Task: estimate the PBE result for CsCl-type LuRh.
Answer: net spin moment 0.00 μB/atom

Experimentally, KScO2 (R-3m) has a density of 3.46 g/cm³ (α-NaFeO2 type, powder).
Task: estimate the r²SCAN result for KScO2 (space group R-3m).
Answer: crystallographic density D<sub>x</sub> 3.53 g/cm³ and cohesive energy 5.66 eV atom⁻¹

Q: What does r²SCAN give for chalcopyrite GaAs<sub>0.5</sub>P<sub>0.5</sub>?
A: The net spin moment is 0.00 μB/atom.

Q: What does PBE give for thallium strontium iodide (TlSr<sub>2</sub>I<sub>5</sub>) (space group I4/mcm)?
A: The calculated band-gap energy is 2.87 eV.

Q: What does r²SCAN+rVV10 give for the Ra-Hg-Bi compound Ra<sub>2</sub>HgBi<sub>2</sub> (space group Ibam)?
A: The ΔE<sub>f</sub> is -0.82 eV atom⁻¹.

Q: What does HSE06 give for strontium copper iron fluoride (SrCuFeF<sub>7</sub>) (space group C2/c)?
A: The calculated band-gap energy is 4.33 eV.

Q: What does r²SCAN give for iron indium chromium sulfide (Fe<sub>2</sub>InCrS<sub>6</sub>) (space group P-1)?
A: The ΔE<sub>f</sub> is -0.66 eV atom⁻¹.

Q: What does r²SCAN give for calcium gold phosphide (Ca<sub>6</sub>Au<sub>5</sub>P<sub>7</sub>) (space group P-62m)?
A: The ΔE<sub>f</sub> is -0.92 eV atom⁻¹.

Task: estimate the r²SCAN+rVV10 result for francium cesium scandium bromide (Fr<sub>2</sub>CsScBr<sub>6</sub>) (space group Fm-3m).
Answer: crystallographic density D<sub>x</sub> 4.35 g/cm³ and energy relative to competing phases 61 meV/atom

Q: What does r²SCAN give for calcium thorium hydride (CaThH<sub>6</sub>) (space group R-3m)?
A: The crystallographic density D<sub>x</sub> is 5.85 g/cm³, the energy relative to competing phases is 11 meV/atom, the cohesive energy is 3.35 eV atom⁻¹ and the density of states at the Fermi level is 0.03 per eV per atom.

Q: What does PBE give for potassium iron chloride (K<sub>2</sub>FeCl<sub>6</sub>) (space group Fm-3m)?
A: The cell volume per atom is 26.7 Å3/atom.

Q: What does r²SCAN give for strontium silver zinc phosphide (Sr<sub>2</sub>AgZn<sub>2</sub>P<sub>3</sub>) (space group P6<sub>3</sub>mc)?
A: The cell volume per atom is 21.9 Å3/atom.

Task: estimate the PBE result for tantalum tungsten rhenium boride (Ta<sub>2</sub>WReB<sub>6</sub>) (space group Amm2).
Answer: net spin moment 0.00 μB/atom

Task: estimate the r²SCAN result for RhBO<sub>3</sub> (space group R-3c).
Answer: ΔE<sub>f</sub> -1.76 eV atom⁻¹

Task: estimate the r²SCAN result for platinum fluoride (PtF<sub>6</sub>) (space group R-3).
Answer: maximum magnetic moment on an individual atom 0.66 μB, magnetisation μ<sub>0M</sub> 0.25 T, unsigned degree of spin polarisation at E<sub>F</sub> 100 % and ferromagnetic stabilization energy relative to the lowest competing magnetic order 8 meV per magnetic atom

Q: What does r²SCAN give for lanthanum lutetium oxide (LaLuO<sub>3</sub>) (space group R3c)?
A: The crystallographic density D<sub>x</sub> is 8.01 g/cm³, the energy relative to competing phases is 22 meV/atom and the cohesive energy is 7.12 eV atom⁻¹.